First-principles data

| Compound | Space group | System | Functional | Longest distance from Ti to its first shell of neighbours [Å] | Strain normal to the (100) plane [%] |
|---|---|---|---|---|---|
| TiZrSi<sub>2</sub> | P2<sub>1</sub>/m | -1% biaxial strain parallel to (100) | DFT (PBE) | 2.875 | 0.528 |